compound, symmetry, case, method, remark, surface energy relative to the bulk and H2 molecules [J/m²]
(10-10) wurtzite tin carbide surface, -, "H-passivated thin film, t = 15.4 Å", PW91, doubtful: it includes the strain energy of another functional's geometry, -0.304
(11-20) Sn3Ge surface, P3m1, "H-passivated thin film, t = 6.8 Å", PBE, -, 0.398
(11-20) Sn2GeSi surface, R3m, "H-passivated thin film, t = 4.3 Å", r²SCAN+D3(BJ), doubtful: it includes the strain energy of another functional's geometry, 0.442
(11-20) GeSi5 surface, P3m1, "H-passivated thin film, t = 7.8 Å", revTPSS, doubtful: it includes the strain energy of another functional's geometry, 0.110
(111) germanium surface, -, "H-passivated thin film, t = 16.6 Å", SevenNet-l3i5 (machine-learned potential), -, 0.347
(100) SnGe surface, Pmma, "H-passivated thin film, t = 4.3 Å", PET-OMAD-S (machine-learned potential), -, 0.364
(001) SiSn surface, Pmma, "H-passivated thin film, t = 6.0 Å", MACE-MPA-0 (machine-learned potential), -, 0.884
(100) SiGe surface, Iba2, "H-passivated thin film, t = 13.5 Å", PBE, doubtful: it includes the strain energy of another functional's geometry, 0.211
(11-20) SnGe4Si surface, P3m1, "H-passivated thin film, t = 8.3 Å", PBE, -, 0.242
(11-20) Ge3Si surface, P3m1, "H-passivated thin film, t = 9.9 Å", PW91, doubtful: it includes the strain energy of another functional's geometry, 0.288
4H-SiC, P63mc, "(10-10) surface, 10.7 Å film, hydrogen-capped", PBE, doubtful: it includes the strain energy of another functional's geometry, -0.090
SnGe3, P3m1, "(11-20) surface, 6.3 Å film, hydrogen-capped", PET-OMAD-S (machine-learned potential), -, 0.329
(001) silicon surface, C2/m, "H-passivated thin film, t = 17.4 Å", r2SCAN, doubtful: it includes the strain energy of another functional's geometry, -0.064
(111) carbon surface, Fd-3m, "H-passivated thin film, t = 12.4 Å", PBE, -, -0.969
(100) Si3Ge2Sn surface, Imm2, "H-passivated thin film, t = 8.1 Å", PET-OMAD-S (machine-learned potential), -, 0.220
Sn2SiGe3, P3m1, "(11-20) surface, 8.4 Å film, hydrogen-capped", PET-OMat-S (machine-learned potential), -, 0.205